{"formula": "CaTlSCl", "sg": "#160", "xc": "LDA", "mean electron effective mass [m_e]": 1.20}
{"formula": "reidite (ZrSiO4)", "case": "Ir substituting for Si (Ir_Si), with 12.5% iridium", "xc": "PBEsol+SOC", "remark": "doubtful", "net spin moment of the cell [μB]": 0.444, "largest spin moment on one atom [μB]": 0.255, "largest orbital moment on one atom, in size [μB]": 0.149}